Simulation summary

Formula; Case; Theory; Remark; Calculated mean position of the majority-spin Tl s level in the band gap with respect to the valence band top [eV]; Calculated bottom of the majority-spin thallium s level in the gap above the valence band edge [eV]; Calculated upper edge of the majority-spin Tl s in-gap level relative to the VBM [eV]; Occupation of the majority-spin Tl s level in the band gap [%]; Localisation on Tl of the majority-spin Tl s defect level in the gap [%]
ZnO (P63mc) with Tl on 1.39% of the Zn sites (5.9×10²⁰ cm⁻³); periodic array of neutral dopants, at the undoped r2SCAN lattice, no spin-orbit coupling; TASK on r²SCAN geometries; "not checked against measurements; its carriers are neither clearly free nor bound"; 1.58; 1.36; 1.64; 99; 34